When cobalt on the aluminum site (CoAl) in wurtzite aluminum nitride [P6_3mc] (charge +2) is calculated with PBEsol (remark: from a small supercell, whose images affect the defect strongly), the distance from Co to N (the 4 nearest N) is 1.80 Å and the stretching force constant between Co and N (the 4 nearest N) is 11.0 eV/Å².